First-principles data

According to HSE06+D3, KGeIO6 [P312, trigonal] has a calculated electronic band gap of 4.9 eV.
According to r2SCAN meta-GGA, BaPd2As4 [I4/mmm] has a calculated electronic band gap of 0.0 eV.
At the r2SCAN meta-GGA level, Rh6HfSi3P [P-6m2, hexagonal] shows an atomic volume of 14 A^3/atom.
According to r2SCAN meta-GGA, AlGaMgSe4 [I-4, tetragonal] has an electronic dielectric constant of 5.47.
At the r²SCAN+rVV10 level, NbAg3Te4 [P-43m, cubic] shows a net magnetic moment μ of 0.0 μ_B/atom.
At the r²SCAN+rVV10 level, InCuGeSe4 [I-4, tetragonal] shows a mh* along the heaviest direction of 0.87 m₀, a splitting between the top two valence bands at the VBM of 0.05 eV, a smallest splitting between the lowest and next conduction bands near the conduction band minimum of 1.04 eV, a smallest energy separation to the next band among states near the valence band maximum of 0.00 eV and a maximum electron or hole effective mass over all directions of 0.87 m₀.
At the r²SCAN+rVV10 level, InKGeTe4 [I222, orthorhombic] shows a heat of formation of -0.5 eV per atom.
At the DD-r²SCANH with spin-orbit coupling level, OsSb2 [Pnnm, orthorhombic] shows a difference between the lowest direct and fundamental band gaps (E_dir − Eg) in DD-r2SCANH of 0.36 eV.